Within PET-OMat-S (machine-learned potential), a substitutional P impurity at the As site in hexagonal As1 K1 Zn1 (P-6m2, hexagonal) (1 in 12) is found to have a ΔE_sub of 0.03 eV.
Within MACE-MPA-0 (machine-learned potential), a neutral N self-interstitial in rock-salt scandium mononitride (32-atom cell, Sc-rich) is found to have a formation enthalpy of 7.85 eV.
hexagonal Cs1 Po1 (P63/mmc, hexagonal) was studied in r²SCAN+rVV10 (remark: doubtful: it includes the strain energy of another functional's geometry), where its enthalpy of formation equals -0.91 eV atom⁻¹.
Within DFT (r2SCAN), a neutral Ga vacancy (site 1 of 5) in InGa5P4As2 (Pm) (24-atom cell) is found to have a mean outward displacement of first-shell atoms from the defect site of -0.073 Å and a largest displacement magnitude among host-lattice atoms of 0.240 Å.
A (110) slab of tetragonal Bi1 Ta1 Ti2 (P4/mmm, tetragonal) (7.4 Å film) was studied in DFT (PBEsol), where its surface energy γ equals 1.43 J/m².
Within hybrid DFT (HSE06), the (10-10) surface of Sc3Ru2NiSn3 (P-62m) (12.8 Å film) is found to have a density of states within about 0.2 eV of the Fermi energy of 0.619 states/eV per atom.
monoclinic Nb2 S10 Ta1 V1 (Pm, monoclinic) was studied in B1WC, where its calculated band-gap energy equals 1.61 eV.
A (010) slab of orthorhombic gallium(II) oxide (GaO) (Immm, orthorhombic) (4.0 Å film) was studied in PBEsol+D3 (remark: doubtful: it includes the strain energy of another functional's geometry), where its surface energy γ equals 0.72 J/m².
A (110) slab of tetragonal Co2 Sn1 Ti1 (P4/mmm, tetragonal) (4.3 Å film) was studied in DFT (LDA), where its highest spin moment of any atom equals 0.000 Bohr magnetons.
A substitutional Bi impurity at the Sb site (4-fold site) in orthorhombic Cu4 Pd1 Sb3 Sr2 (C222, orthorhombic) (1 in 9) was studied in r²SCAN+SOC (remark: doubtful: it includes the strain energy of another functional's geometry), where its ΔE_sub equals 0.67 eV.
Within DFT (r2SCAN), a (0001) slab of hexagonal lanthanum(III) bromide (15.6 Å film) is found to have a surface energy γ of 0.33 J/m².
Within rVV10, an atomically thin sheet of orthorhombic titanium trisulphide (TiS3) (Cmcm, orthorhombic) (3 layers) is found to have a cleavage energy E_cl of 0.40 J/m².